DFT results

Q: What does optB88-vdW//r2SCAN+rVV10 give for MoO2Cl2 adsorbed on a full inhibitor layer of aniline (bound by aniline + NH2* → C6H6N* + NH3; 3.8 per nm²), less one molecule per cell, on amine-functionalized monoclinic HfO2(001) bearing 3.8 bridging NH2 and 3.8 bridging OH groups per square nanometer (supercell area of 1.06 nm²) (remark: not checked against measurements; the slab has a lower form)?
A: The molecular adsorption energy (negative if bound) is -1.39 eV.

Q: What does transition-state theory on r2SCAN+rVV10 give for the reaction [C4H11O3Si]H* + Hf(NMe2)4 → [C4H11O3Si]Hf(NMe2)3* + HNMe2 (Hf(NMe2)4 = tetrakis(dimethylamido)hafnium) at a full inhibitor layer of butyltrihydroxysilane (bound by Si(nBu)(OH)3 → SiC4H11O3* + ½ H2; 5.1 per nm²) on bare Ru(0001) (1.57 nm² cell, gas at 10 Pa) (remark: not checked against measurements; a product has no bond to the surface, and might desorb; an unconfirmed saddle; with estimated vibrations)?
A: The log10 of the reverse rate constant in s⁻¹ (250 °C) is 6.5.

Q: What does transition-state theory on r2SCAN+rVV10 give for the reaction Mo(CO)6 → Mo(CO)5* + CO* at a full inhibitor layer of CF3COOH (bound by CF3COOH → C2O2F3* + ½ H2; 5.6 per nm²) on bare TiN(100) (1.78 nm² cell, gas at 10 Pa) (remark: not checked against measurements; a surface atom is drawn up, over an unknown barrier; from a constrained structure, not a true saddle; with estimated vibrations)?
A: The Arrhenius activation energy of the reaction from the adsorbed state (250 °C) is 4.56 eV, the log10 of the prefactor of the reaction from the adsorbed state in s⁻¹ (250 °C) is 10.6, the log10 of the rate constant of the reaction from the adsorbed state in s⁻¹ (250 °C) is -33.3 and the log10 of the reaction probability per collision (250 °C) is -47.4.

Q: What does transition-state theory on r2SCAN+rVV10 give for the reaction C6H5S* + H2O → PhSH + OH* at a full inhibitor layer of benzenethiol (bound by PhSH → C6H5S* + ½ H2; 2.0 per nm²) on bare tungsten(110) (1.48 nm² supercell, gas pressure 10 Pa) (remark: this method missed its lab check on layers' densities and losses)?
A: The Arrhenius activation energy of the reaction from the adsorbed state (250 °C) is 0.92 eV, the log10 of the prefactor of the reaction from the adsorbed state in s⁻¹ (250 °C) is 11.3, the log10 of the rate constant of the reaction from the adsorbed state in s⁻¹ (250 °C) is 2.4, the log10 of the reverse rate constant in s⁻¹ (250 °C) is 11.7, the Arrhenius activation energy of desorption of the gaseous product (250 °C) is 3.13 eV and the log10 of the prefactor of desorption of the gaseous product in s⁻¹ (250 °C) is 19.8.

Task: estimate the rev-vdW-DF2//r2SCAN+rVV10 result for the reaction Si(OH)(OtBu)3 → C12H27O4Si* + H* (by O-H scission; Si(OH)(OtBu)3 = tris(tert-butoxy)(hydroxy)silane) at a full inhibitor layer of butanethiol (bound by BuSH → C4H9S* + ½ H2; 6.1 per nm²) on bare copper(111) (supercell area of 1.48 nm²) (remark: not checked against measurements; a structure isn't fully relaxed; a surface atom is drawn up, over an unknown barrier; an inhibitor lifts off the surface, over an unknown barrier; from a constrained structure, not a true saddle; includes a rearrangement of the surface).
Answer: transition-state energy (relative to the separated reactants) 3.83 eV, activation barrier (from the adsorbed state) 4.35 eV and shift of the transition-state energy by the inhibitor (inhibited less uninhibited surface, each at its best site) 3.80 eV

Q: What does optB88-vdW//r2SCAN+rVV10 give for the reaction [C8H17O3P]H* + HfCp(NMe2)3 → [C8H17O3P]Hf(C5H5)(NMe2)2* + HNMe2 (HfCp(NMe2)3 = (cyclopentadienyl)tris(dimethylamido)hafnium) at a full inhibitor layer of octylphosphonic acid (bound by OctPO3H2 + OH* → PC8H18O3* + H2O; 4.1 per nm²) on OH-terminated amorphous SiO2 (4.1 OH nm⁻²) (supercell area of 1.45 nm²) (remark: not checked against measurements; from a constrained structure, not a true saddle; one patch of a glass that a learned potential made; the slab has a lower form)?
A: The transition-state energy (relative to the separated reactants) is 3.73 eV and the activation barrier (from the adsorbed state) is 4.70 eV.

Task: estimate the transition-state theory on HSE06-D3(BJ)//r2SCAN+rVV10 result for the reaction O-H* + WOCl4 → O-WOCl3* + HCl at a full inhibitor layer of aniline (bound by aniline + OH* → C6H6N* + H2O; 4.5 per nm²) on amorphous Al2O3 with 7.2 OH per nm² (1.11 nm² cell, gas at 10 Pa) (remark: not checked against measurements; from a constrained structure, not a true saddle; its electronic state is in doubt; one patch of a glass that a learned potential made; the final products' energy is unknown; the slab has a lower form; with estimated vibrations).
Answer: log10 of the net rate per site in s⁻¹, ignoring competing reactions (250 °C) -33.1, log10 of the net rate per site in s⁻¹, ignoring competing reactions (400 °C) -25.9 and log10 of the net rate per site in s⁻¹, ignoring competing reactions (550 °C) -21.3

Task: estimate the transition-state theory on rev-vdW-DF2//r2SCAN+rVV10 result for the reaction O-H* + MoCl5 → O-MoCl4* + HCl at a full inhibitor layer of (dimethylamino)trimethylsilane (bound by SiMe3(NMe2) + H* → SiC3H9* + C2H7N; 3.4 per nm²), less one molecule per cell, on (2×1)-reconstructed Si(100) with each dimer capped by one OH and one H (OH groups all on the same side of the row) (1.18 nm² supercell, gas pressure 10 Pa) (remark: not checked against measurements; its electronic state is in doubt; with estimated vibrations).
Answer: log10 of the reverse rate constant in s⁻¹ (400 °C) 3.0 and log10 of the reaction probability per collision (400 °C) -8.3